Simulation summary

NaOH (R3m), +2.25% shear strain between [0001] and [11-20] | HSEsol | computed band gap 5.14 eV